Simulation summary

According to PBEsol+DMFT, rhombohedral LaMoN2 in R-3m, no. 166 has a maximum long-time d-shell magnetic moment in the paramagnetic phase of 0.332 μB, a largest instantaneous d-shell magnetic moment of 1.772 μB and a quasiparticle mass enhancement factor m*/m_b of 1.226.

According to PBEsol+DMFT, Ni12AlP3 in P4/mmm has a maximum long-time d-shell magnetic moment in the paramagnetic phase of 0.089 μB, a largest instantaneous d-shell magnetic moment of 1.014 μB and a quasiparticle mass enhancement factor m*/m_b of 1.433.